formula; space group; case; theory; result
ordered Ti0.5Hf0.5C; P4/mmm; -; DFT (PBE); "near-Fermi-level density of states (DOS, window half-width ≈ 0.2 eV) 0.146 states/eV per atom; G_VRH 177.1 GPa; VRH Young's modulus 426.1 GPa; elastic stiffness c11 469.5 GPa; elastic stiffness c12 140.2 GPa; elastic stiffness c13 106.0 GPa"
MoSe4Ta; P-6m2; -; optB88-vdW; near-Fermi-level density of states (DOS, window half-width ≈ 0.2 eV) 0.438 states/eV per atom
BPt5; I4/mmm; -; DFT (PBE); near-Fermi-level density of states (DOS, window half-width ≈ 0.2 eV) 0.666 states/eV per atom
AuSe2Tl; I-4m2; +1% equibiaxial strain in (001); DFT (r2SCAN); "near-Fermi-level density of states (DOS, window half-width ≈ 0.2 eV) 0.754 states/eV per atom; average Fermi velocity 3.904 10⁵ m/s; E_strain 0.501 meV/atom; mean in-plane normal stress in the tension-positive convention 0.195 GPa"